{"formula": "Ru(EtCp)2 adsorbed on amorphous Al2O3 with 7.2 F per nm²", "case": "0.45 intact molecules per nm²", "xc": "rev-vdW-DF2//r2SCAN+rVV10", "remark": "not checked against measurements; one small patch, and a learned potential made the glass; the surface is metastable, as it has a lower form", "energy of adsorption, negative when adsorption is favorable [eV]": -1.15}
{"formula": "gaseous CrOCl", "case": "name: chlorooxochromium", "xc": "G0W0@ωB97X-D3(BJ)//ωB97X-D3(BJ)", "remark": "not checked against measurements", "vertical ionization energy from occupied level 1 (counted from the HOMO, degenerate levels as one) [eV]": 9.5, "vertical ionization energy from occupied level 2 (counted from the HOMO, degenerate levels as one) [eV]": 11.3, "vertical ionization energy from occupied level 3 (counted from the HOMO, degenerate levels as one) [eV]": 11.9, "vertical ionization energy from occupied level 4 (counted from the HOMO, degenerate levels as one) [eV]": 12.0, "vertical ionization energy from occupied level 5 (counted from the HOMO, degenerate levels as one) [eV]": 12.0, "vertical ionization energy from occupied level 6 (counted from the HOMO, degenerate levels as one) [eV]": 12.3}
{"formula": "clean Cu(111)", "case": "Cl atom (bonded to C, and to Cu of the surface; one of 2 alike) of intact adsorbed CCl4, surface concentration Γ = 1.14 nm⁻²", "xc": "RPBE ΔSCF on r2SCAN+rVV10 geometries", "remark": "its lab check passed, but had no case like this; at best metastable, as a reacted form is lower", "Cl 2p3/2 binding energy (referenced to the Fermi level, calibrated to one measured line) [eV]": 199.87}
{"formula": "Ga vacancy near the pseudomorphic Al0.25Ga0.75N/GaN(0001) interface", "case": "4.2 Å into the Al0.25Ga0.75N from interface 1, the Ga face, (0001), of GaN against Al0.25Ga0.75N", "xc": "HSE06", "remark": "one site in one model; a metastable level; the defect moves or rebonds away from this site; a broken-symmetry spin state; this method missed its lab check", "E_t − E_v (+2/+1), GaN [eV]": 0.67}